First-principles data

La₃GdO₄Cl₄ [#25] by r2SCAN (remark: the magnetic order is undecided) -> magnetic moment 0.0 μB per atom
Mn₆Zn₂BN [#225] by r2SCAN -> magnetic moment 0.0 μB per atom
Co₃RuPd₂ [#11] by r2SCAN -> magnetic moment 1.2 μB per atom
bismuth scandate [#161] by r2SCAN -> magnetic moment 0.0 μB per atom